DFT results

[r2SCAN] NbRuIrCu intermetallic (Pmmm), (001) biaxial strain, ε = +1.2%: density of states N(E) averaged over approximately E_F ± 0.2 eV = 0.893 states/eV per atom, mean Fermi velocity ⟨v_F⟩ = 2.972 10⁵ m/s, E_strain = 4.152 meV/atom, avg. in-plane stress (+ = tension) = 4.097 GPa